CrNbCN in No. 160, (11-20) facet, 4.6-Å-thick slab by r2SCAN meta-GGA (remark: doubtful) => work function 4.17 eV
magnesium platinum silver oxide Mg₂PtAg₃O₆, (010) film, film thickness ca. 14 Å, Miller–Bravais indices {11-20} in the hexagonal parent, Ca substitution at the outermost Mg positions by HISS => calculated band gap 0.00 eV
VWFe₂ intermetallic in No. 123 by DFT (PBEsol) => volume 12.0 Å³/atom
Hg2SnGeP4 in I-4 by r2SCAN meta-GGA => density 6.223 g/cm³, mean distance to the nearest neighbour 2.421 Å, lattice constant a 5.819 Å, lattice constant c 11.29 Å, mean distance from P to its 4 nearest neighbours 2.498 Å